## bare Mo(110), surface Mo atom (bonded to H and 10 Mo, and to C of the adsorbate; level with the adsorbate-free surface's top heavy atom; one of 2 alike) beside reacted EtI (split into C2H5 (on Mo) and I (on Mo)), coverage 0.89 per nm²
PBEsol ΔSCF on r2SCAN+rVV10 geometries results
remark: its lab check passed, but had no case like this; other products may be lower
EB(Mo 3d5/2) (EF = 0, calibrated to one experimental line): 227.69 eV
Mo 3d5/2 CLS relative to the substrate component: -0.20 eV